[HSE06 ΔSCF on r²SCAN+rVV10 geometries] bare, unpassivated (1̄11) surface of the monoclinic polymorph of ZrO₂, surface Zr atom (bonded to 6 O, and to O of the adsorbate; 1.4 Å below the adsorbate-free surface's top heavy atom; one of 2 alike) beside reacted EtCOOH (split into C3H5O2 (on Zr) and H (on O)), coverage = 0.75/nm2 (remark: its lab check passed, but had no case like this; other products may be lower; less sure for a transition metal in a compound): Zr 3d5/2 core-level shift with respect to the substrate line = -0.01 eV